Simulation summary

a mean-field microkinetic model on RPBE//rev-vdW-DF2 (worse than guessing on published processes) gives thermal ALD of Mo5Si3 on Si-terminated Mo5Si3(110) from MoBr4, then SiH3N(CH3)2 (doses: 10 Pa for 2 s then 100 Pa for 10 s, with 5 s purges) (remark: this model missed its lab check; growth from the precursor alone may be false; some by-products' volatility is assumed; no growth of Mo5Si3, with solid C favoured; that may be false, as this functional puts deposition too far uphill) a net Mo GPC at 200 °C of 0.00 atoms/nm² and a net Si GPC at 200 °C of 0.0062 atoms/nm².

a mean-field microkinetic model on r2SCAN+rVV10//rev-vdW-DF2 (worse than guessing on published processes) predicts that Si-terminated Mo3Si(110) under thermal ALD of Mo3Si with MoH2Cp2 and Si3H8 pulses in that sequence (doses: 10 Pa for 2 s then 100 Pa for 10 s, with 5 s purges) (remark: this model missed its lab check; growth from the precursor alone may be false; the model has no sink for the precursor's carbon, so any that stays limits growth; no growth of Mo3Si, with solid C favoured; that may be false, as this functional puts deposition too far uphill) has a net Mo GPC at 200 °C of 0.00 atoms/nm² and a net Si GPC at 200 °C of 0.00 atoms/nm².

a mean-field microkinetic model on RPBE//rev-vdW-DF2 (worse than guessing on published processes) predicts that thermal ALD of Mo on Mo(110) from Mo(CH2CHCH2)4, then HCOOH (doses: 10 Pa for 2 s then 100 Pa for 10 s, with 5 s purges) (remark: this model missed its lab check; the precursor already loosens a ligand as it lands; the model has no sink for the precursor's carbon, so any that stays limits growth; saturation is unsure, as dense layers rebuild the surface; no growth of Mo, with solid C favoured; that may be false, as this functional puts deposition too far uphill) has a net Mo GPC at 300 °C of 0.020 atoms/nm².

a mean-field microkinetic model on rev-vdW-DF2 (worse than guessing on published processes) gives MoI4-then-(CH3)3CNH2 thermal ALD of Mo2N on Mo/N-terminated β-Mo2N (001) (doses: 10 Pa for 2 s then 100 Pa for 10 s, with 5 s purges) (remark: this model missed its lab check; the model lacks some of a nitride's states, so a lack of growth may be false; growth from the precursor alone may be false; by-products leave only because the model's crowding weakens their binding; unlimited, CVD-like growth from an endless supply of gas, off the film's composition; not yet steady) a net Mo GPC at 300 °C of 0.43 atoms/nm² and a net N GPC at 300 °C of 0.00 atoms/nm².

a mean-field microkinetic model on RPBE//rev-vdW-DF2 (worse than guessing on published processes) gives thermal ALD of MoSi2 on Mo/Si-terminated tetragonal MoSi2(110) from Mo(N(CH3)2)4, then Si2Cl6, then H2 (doses: 10 Pa for 2 s then 100 Pa for 10 s then 100 Pa for 10 s, with 5 s purges) (remark: this model missed its lab check; growth from the precursor alone may be false; the model has no sink for the precursor's carbon, so any that stays limits growth; some by-products' volatility is assumed; no growth of MoSi2; that may be false, as this functional puts deposition too far uphill) a net Mo GPC at 100 °C of 0.00 atoms/nm², a net Si GPC at 100 °C of 0.00 atoms/nm², a net Mo GPC at 200 °C of 0.00 atoms/nm², a net Si GPC at 200 °C of 0.00 atoms/nm², a net Mo GPC at 300 °C of 0.00 atoms/nm² and a net Si GPC at 300 °C of 0.00 atoms/nm².